1. monoclinic Mg2Zn2TeS3 (Cm): PBEsol lowest zone-centre optic mode frequency (negative when imaginary) 47.69 1/cm
2. tetragonal Mg2Zn3S5 (I-4m2), with the lattice vectors of Mg2Zn3Se5: r2SCAN lowest zone-centre optic mode frequency (negative when imaginary) 59.15 1/cm, average high-frequency dielectric constant 4.726, polarization-averaged long-wavelength refractive index 2.174, linear birefringence (e-ray index minus o-ray index) -0.033